reaction of W(CO)₆ vapor with 3 equiv of O₂ gas yielding solid tungsten and 6 equiv of CO₂ gas
functional: CCSD(T) with measured sublimation enthalpies
enthalpy change of the reaction at 298 K: -14.54 eV

reaction Ni(CH2CHCH2)Cp(g) + 21/2 O2(g) → Ni(s) + 8 CO2(g) + 5 H2O(g)
functional: ωB97M(2) with measured sublimation enthalpies
remark: the same calculation in ωB97M-V missed its lab check
enthalpy change of the reaction at 298 K: -45.51 eV

the reaction Co(CH2CHCH2)(CO)3(g) + 1/6 (CH3)2NNH2(g) → Co(s) + 3/2 CH2CCH2(g) + 3/2 CO2(g) + 1/3 HCN(g)
functional: ωB97M(2) with measured sublimation enthalpies
remark: the same calculation in ωB97M-V missed its lab check
enthalpy change of the reaction at 298 K: 3.77 eV

reaction Ru(acac)2(CO)2(g) + 11 CH3CH2OH(g) → Ru(s) + 11 CH3CHO(g) + 6 C2H4(g) + 6 H2O(g), acac: acetylacetonate
functional: ωB97M(2) with measured sublimation enthalpies
remark: the same calculation in ωB97M-V missed its lab check
enthalpy change of the reaction at 298 K: 8.23 eV

reaction 9/2 [Cu(iPr-amd)]2(g) + 9 [Al(CH3)2Cl]2(g) → Cu9Al4(s) + 9 Al(iPr-amd)Cl2(g) + 5 Al(CH3)3(g) + 21 CH3(g), iPr-amd: N,N'-diisopropylacetamidinate
functional: ωB97M-V with measured sublimation enthalpies and rev-vdW-DF2's formation energy of the solid
remark: this method missed its lab check
enthalpy change of the reaction at 298 K: 27.80 eV

reaction Ti(N(CH3)2)3Cp(g) + 2/3 Si3H8(g) → TiSi2(s) + CpH(g) + 3 CH3NCH2(g) + 11/3 H2(g)
functional: ωB97M-V with measured sublimation enthalpies and rev-vdW-DF2's formation energy of the solid
remark: this method missed its lab check
enthalpy change of the reaction at 298 K: 2.61 eV

reaction MoCp2Cl2(g) + 2 Al(CH3)3(g) → Mo(s) + 2 Al(CH3)2Cl(g) + 2 CpH(g) + 1/2 CH3CCH(g) + 1/2 CH4(g)
functional: CCSD(T) with measured sublimation enthalpies
enthalpy change of the reaction at 298 K: -0.66 eV

gas–solid reaction 3 MoBr₄(g) + 13 SiCl₄(g) + 8 H₂(g) → Mo₃Si(s) + 12 SiBrCl₃(g) + 16 HCl(g)
functional: CCSD(T) with measured sublimation enthalpies and rev-vdW-DF2's formation energy of the solid
enthalpy change of the reaction at 298 K: 1.77 eV

the reaction Co(acac)3(g) + 2 SiH2I2(g) → CoSi2(s) + 3 CH3CCH(g) + 6 CO(g) + 9/2 H2(g) + 4 HI(g), acac: acetylacetonate
functional: ωB97M-V with measured sublimation enthalpies and rev-vdW-DF2's formation energy of the solid
remark: this method missed its lab check
enthalpy change of the reaction at 298 K: 11.97 eV

the reaction Rh(hfac)(CO)2(g) + 5/3 O3(g) → Rh(s) + 5/2 CF2O(g) + 2 CO2(g) + 5/2 CO(g) + HF(g), hfac: hexafluoroacetylacetonate
functional: CCSD(T) with measured sublimation enthalpies
enthalpy change of the reaction at 298 K: -12.74 eV

reaction 1/2 [Cu(Me-amd)]2(g) + [Al(CH3)2Cl]2(g) → Cu(s) + Al(Me-amd)Cl2(g) + Al(CH3)3(g) + CH3(g), Me-amd: N,N'-dimethylacetamidinate
functional: CCSD(T) with measured sublimation enthalpies
enthalpy change of the reaction at 298 K: 1.43 eV

reaction Ir(C2H4)2(acac)(g) + 13/2 H2(g) → Ir(s) + 2 CO(g) + 7 CH4(g), acac: acetylacetonate
functional: CCSD(T) with measured sublimation enthalpies
enthalpy change of the reaction at 298 K: -5.20 eV